{"compound": "α-cristobalite SiO2(101) with 4.9 single silanols per nm²", "system": "band of the bend of OH bonded to Hf and Si (one mode per cell) at the reacting site before the step O-HfCl3* + NH3 → O-HfCl2(NH2)* + HCl (earlier: HfCl4 binds at O-H and loses Cl as HCl), 1.6 nm² cell", "method": "r2SCAN+rVV10", "remark": "not checked against measurements", "infrared intensity (per cell, field normal to the surface) [km/mol]": 110}
{"compound": "otherwise H-covered Si(001)-2×1", "system": "band of the bend of GeH bonded to Cl and two Si (the lower in wavenumber of 2 such; one mode per cell) at the reacting site before the step Cl* + H* → HCl(g) (with one atom from each of two neighbouring top atoms that aren't dimerised (GeH-Cl and GeH-H); each site atom also has an outer H), 2.4 nm² cell", "method": "DFT (PBEsol)", "remark": "not checked against measurements", "infrared intensity (per cell, field normal to the surface) [km/mol]": 0.0}